Simulation summary

## reactant complex of the gas-phase protolysis Ir(acac)(CO)2 + (CH3)2NNH2 → Ir(CH3N(CH3)NH)(CO)2 + Hacac, singlet; Hacac: acetylacetone (enol), acac: acetylacetonate
ωB97X-D3(BJ) results
Ir–O separation for the bond that undergoes scission in the reaction: 2.04 Å
MBO of the Ir–O bond that breaks in the reaction: 0.95
H–N separation for the bond that undergoes scission in the reaction: 1.02 Å
MBO of the H–N bond that breaks in the reaction: 0.99
r_Ir–N (bond formed during the reaction): 4.19 Å
Mayer bond index of the Ir-N bond that the reaction creates: 0.00